CsCl-type CoAl | WC | density of states within about 0.2 eV of the Fermi level: 0.420 states/eV per atom | mean Fermi velocity: 3.200 10⁵ m/s
CdHgO$_2$ [No. 123], +2.25% uniaxial strain along [100], other dimensions held | GGA-PBE | density of states within about 0.2 eV of the Fermi level: 0.152 states/eV per atom | mean Fermi velocity: 3.357 10⁵ m/s | energy relative to the unstrained cell: 3.662 meV/atom | uniaxial stress, positive in tension: 3.600 GPa